DFT results

monoclinic CuLi<sub>5</sub>O<sub>4</sub> (C2/m), neutral Li antisite on the Cu site (Li<sub>Cu</sub>), 40-atom cell | HISS | computed HOMO-LUMO energy gap ΔE<sub>HL</sub> 2.790 eV | total spin magnetic moment of the cell 2 μ_B | highest spin magnetic moment among all atomic sites 0.467 μ_B
monoclinic Al<sub>3</sub>As<sub>4</sub>Ga<sub>3</sub>P<sub>2</sub> (Pm), Si dopant on an As site (Si<sub>As</sub>) (site 4 of 4), 1 in 8 | PBEsol | computed HOMO-LUMO energy gap ΔE<sub>HL</sub> 0.000 eV
InAlSe3 (Cc), Ti substituting for In, 1 in 6 | DD-r²SCANH | computed HOMO-LUMO energy gap ΔE<sub>HL</sub> 2.192 eV | total spin magnetic moment of the cell 1 μ_B | highest spin magnetic moment among all atomic sites 0.891 μ_B
tetragonal O<sub>4</sub>TiZn<sub>2</sub>, P dopant on an O site (P<sub>O</sub>) (next to 1 Ti and 3 Zn), 1 in 16 | DD-PBE0 | computed HOMO-LUMO energy gap ΔE<sub>HL</sub> 0.000 eV
Mn2CoAl (F-43m), Zn substituting for Al, 12.5% Zn | r²SCAN+rVV10 | computed HOMO-LUMO energy gap ΔE<sub>HL</sub> 0.000 eV
β-InSe (P6<sub>3</sub>/mmc), W dopant on a Se site (W<sub>Se</sub>), 1 in 16 | HSE06 | computed HOMO-LUMO energy gap ΔE<sub>HL</sub> 0.000 eV | total spin magnetic moment of the cell 2 μ_B | highest spin magnetic moment among all atomic sites 1.512 μ_B
trigonal As<sub>5</sub>Ga<sub>6</sub>Sb (P3m1), neutral As vacancy (V<sub>As</sub>) (site 2 of 5), 36-atom cell | HISS (remark: doubtful: the moment doesn't fit the electron count, so bands are partly filled on this k-mesh) | computed HOMO-LUMO energy gap ΔE<sub>HL</sub> 0.000 eV | total spin magnetic moment of the cell 1.999 μ_B | highest spin magnetic moment among all atomic sites 0.182 μ_B
monoclinic O<sub>3</sub>S (P2<sub>1</sub>/c), Nb dopant on a S site (Nb<sub>S</sub>), 1 in 8 | HSE06+D3(BJ) | computed HOMO-LUMO energy gap ΔE<sub>HL</sub> 3.099 eV | total spin magnetic moment of the cell 1 μ_B | highest spin magnetic moment among all atomic sites 0.705 μ_B